Simulation summary

Al(CH$_3$CH(CH$_2$)CH$_3$)(Me-amd)* → Al(Me-amd)* + CH$_3$CH(CH$_2$)CH$_3$* on the Al/Ni-terminated NiAl(110) surface, Me-amd: N,N'-dimethylacetamidinate / rev-vdW-DF2 / Al-C bond length in the transition state (breaking bond): 3.06 Å / magnitude of the TS imaginary frequency with the slab atoms held fixed: 62 cm^-1 / q$_{ads}$(TS), net Bader charge: 0.18 e / ZPE(TS) − ZPE(reactant state): -0.06 eV